DFT results

Q: What does harmonic transition-state theory on optB88-vdW//rev-vdW-DF2 give for the reaction Ir(MeCp)(cod)* → Ir(cyclo[CCH2CH2CHCHCH2CH2CH])(MeCp)* + H* on Ir(111) precovered with 5.0 O per nm² (1.61 nm² cell, cod: 1,5-cyclooctadiene) (remark: the same calculation in rev-vdW-DF2 missed its lab check on clean surfaces' barriers; any barrier to entering the layer is left out)?
A: The log10 of the reactive sticking coefficient at 300 °C, neglecting site blocking by the layer is 0.0.

Task: estimate the harmonic transition-state theory on RPBE//rev-vdW-DF2 result for SiH3CH3* → SiH2CH3* + H* on the Si-terminated tetragonal MoSi2(112) surface with 6.5 CH3/nm² preadsorbed (slab area 1.24 × 10⁻¹⁴ cm² per cell) (remark: the layer has a lower arrangement that the search missed; the barrier may be far too high, as the path may not begin at the reactant's lowest pose; the surface itself rearranges; counts from the reactant's rearranged layer; the top may be too high, as its layer is in a higher form than the reactant's; may include a further rebuilding of the surface; the barrier may be far too high, as the top wasn't joined to the reactant; no saddle, as the path falls straight to the products).
Answer: log10 of the reactive sticking coefficient at 300 °C, neglecting site blocking by the layer -19.4